## tantalum carbide (Fm-3m, no. 225), vacancy-assisted Os migration, on the C sublattice, in a pair with one C vacancy
PBEsol on r2SCAN geometries results
remark: the same calculation in r2SCAN missed its lab check
activation energy of diffusion at a fixed vacancy concentration: 2.51 eV

## Ru (P63/mmc), Ca migration by the vacancy mechanism, on Ru's site, paired with a vacancy of Ru
optB86b-vdW on r2SCAN geometries results
remark: not checked against measurements
migration barrier in all three dimensions: 2.27 eV
binding energy of the solute–vacancy pair (positive values mean binding): 0.84 eV

## RuAl (Pm-3m), Cd migration by the vacancy mechanism, on Ru's site, paired with a vacancy of Ru
optB86b-vdW on r2SCAN geometries results
remark: not checked against measurements
binding energy of the solute–vacancy pair (positive values mean binding): 0.21 eV

## baddeleyite (zirconia), complex formed by C substituting for O and Ti substituting for Zr, charge +1, spin 1/2, on the O site with 3 Zr at a mean 2.09 Å, about C1 symmetry, nucleus: Zr with 7 O at 2.03 to 2.38 Å, 3.16 Å from the atom with the most spin
DD-PBE0 on HSE06 geometries results
remark: this charge is never the stable one
spin-up minus spin-down electron count in the atom's Voronoi cell: 0.019 electrons

## Zr in place of one Ti atom 1.1 Å below the Si/Ti-terminated Ti5Si3(0001) surface
RPBE on rescaled rev-vdW-DF2 geometries results
remark: the same calculation in rev-vdW-DF2 missed its lab check on pure metals
E_f(Zr_Ti) with respect to solid Zr and Ti: 0.25 eV
segregation energy relative to the equivalent site 3.8 Å below the surface (negative if this site is favored): -0.38 eV

## non-crystalline In-Zn oxide of metal composition In:Zn = 1:5, O atom (bonded to 4 Zn; 2.90 Å from the defect) at an O vacancy holding two H (charge +2; as one H on metal and a hydroxyl; the missing O was bonded to 4 Zn; nearest metals Zn at 1.9 Å, Zn at 2.0 Å, Zn at 2.2 Å, Zn at 2.4 Å and Zn at 2.7 Å)
r2SCAN meta-GGA results
remark: such values missed their lab check; a learned potential made the glass
NQCC C_Q for ¹⁷O: 0.71 MHz
EFG asymmetry parameter η: 0.39

## h-boron nitride, complex formed by C substituting for N and O substituting for N, at the measured lattice, charge +1, spin 1/2, about Cs symmetry, nucleus: B with 2 N at 1.43 Å and 1 C at 1.52 Å, 1.52 Å from the atom with the most spin
HSE06 hybrid DFT results
remark: in a test radical the isotropic part was over 25% off the all-electron value
isotropic hyperfine parameter a for ¹¹B: -19.0 MHz
A_dip(¹¹B) (A∥ = A_iso + 2A_dip): -1.70 MHz

## wurtzite gallium nitride (P6_3mc, no. 186), complex formed by As substituting for N and Be substituting for Ga, charge 0, spin 1/2, about Cs symmetry, nucleus: Ga with 4 N at 1.97 to 1.98 Å, 3.14 Å from the atom with the most spin
DD-PBE0 on HSE06 geometries results
remark: the isotropic part lacks core polarization
⁶⁹Ga isotropic hyperfine coupling: -13.9 MHz
axial hyperfine coupling constant b of ⁶⁹Ga (with A∥ = a + 2b): 1.02 MHz

## non-crystalline Ga-Zn oxide of metal composition Ga:Zn = 1:5, O atom (bonded to 4 Zn; 3.07 Å from the defect) at interstitial H (charge +1; as a hydroxyl; nearest metals Zn at 2.4 Å, Zn at 2.4 Å, Zn at 2.5 Å, Zn at 2.6 Å and Zn at 2.8 Å)
LAK on r2SCAN geometries results
remark: such values missed their lab check; a learned potential made the glass; includes a lasting rearrangement of the glass
NQCC C_Q for ¹⁷O: 3.50 MHz

## Bi_Ta substitutional defect in amorphous Ni50Ta50, mean value over the sites sampled
RPBE on r2SCAN geometries results
remark: the same calculation in r2SCAN missed its lab check; a learned potential made the glass; some hops end in hardly any well; only 2 sites gave a value; sites were chosen for an easy hop of the host's atom
E_a(vacancy hop) − E_a(Ta self-hop), from barrier difference minus vacancy binding: -1.07 eV

## decomposition of the PH adsorbate to H and P adatoms on platinum (111)
RPBE//rev-vdW-DF2 results
remark: not checked against measurements
energy of reaction with all species adsorbed separately: -0.45 eV

## an Al dangling bond (backed by three N) with added O near the interface of Si3N4 on the polar faces of Al0.25Ga0.75N, 0.7 Å into the Al0.25Ga0.75N from interface 1, the metal face, (0001), of Al0.25Ga0.75N against Si3N4
HISS results
remark: one site in one model; the site was built around H, so may be tight; a lower structure may be missing; the passivant also bonds to other atoms; the defect moves or rebonds away from this site; not checked against measurements
E_b(O) at constant q = -1 (vs. free O atom, E_b > 0 means bound): 11.20 eV
binding energy (BE) relative to gas-phase atomic O (E_F − E_VBM = 0 in Al0.25Ga0.75N, positive means bound): 2.81 eV
binding energy with respect to free atomic oxygen for a mid-gap Fermi level in Al0.25Ga0.75N (positive means favourable): 7.42 eV
energy released on binding a free O atom with the Fermi level at the bottom of the Al0.25Ga0.75N conduction band: 11.11 eV

## polar orthorhombic (Pca21) Hf0.5Zr0.5O2 with Sr on 3.12% of the cation sites and compensating vacancies on 1.56% of the O sites, (111) film at 0% biaxial strain, one quasi-random Zr16Hf15SrO63 cell, uniform polarization reversal with oxygen crossing the cation planes, through Pbcm
DFT-LDA results
remark: the same calculation in r2SCAN+rVV10 missed its lab check; real films switch at far lower fields
homogeneous-switching coercive field from the path's steepest slope, forward: 19.3 MV/cm
intrinsic E_c from the steepest slope of the path (backward): 17.6 MV/cm

## Ge(100)-(2×1) bearing one H and one SH per dimer, with the SH groups lined up along one side of the row, etch step (*Ge)2(*GeH)Ge(SH) + HCl(g) → (*Ge)(*GeH)GeCl(SH) + *GeH (HCl breaking the Ge-Ge back bond), Ge site with initial Ge–S 2.26 Å and Ge–Ge 2.45/2.46/2.50 Å, 1.28 nm² cell
transition-state theory on r2SCAN+rVV10 results
remark: this method missed its lab check on barriers; a lower path may exist
log10 r (r in s⁻¹ per free site) from the gas phase at 1 Torr, 25 °C: -13.7
log10 r (r in s⁻¹ per free site) from the gas phase at 1 Torr, 250 °C: -6.6
log10 r (r in s⁻¹ per free site) from the gas phase at 1 Torr, 600 °C: -2.7
log10 of the rate coefficient in s⁻¹ for crossing the activation barrier from the adsorbed state, 25 °C: -8.5
log10 of the rate coefficient in s⁻¹ for crossing the activation barrier from the adsorbed state, 250 °C: 0.7
log10 of the rate coefficient in s⁻¹ for crossing the activation barrier from the adsorbed state, 600 °C: 5.6

## gas-phase protolysis Cu(iPr-amd) + H2O2 → Cu(OOH) + HiPr-amd, HiPr-amd: N,N'-diisopropylacetamidine, iPr-amd: N,N'-diisopropylacetamidinate
r2SCAN-D4//ωB97X-D3(BJ) results
remark: the same calculation in ωB97M-V missed its lab check on transition metals' reaction enthalpies
ΔH_rxn at 298 K: 37.0 kJ/mol

## gas-phase DEA of HfCl3(hmds) releasing the bis(trimethylsilyl)amide anion and neutral HfCl3, hmds: bis(trimethylsilyl)amido
PBE0-D3(BJ)//ωB97X-D3(BJ) results
remark: not checked against measurements
thermodynamic threshold energy at 0 K: 2.50 eV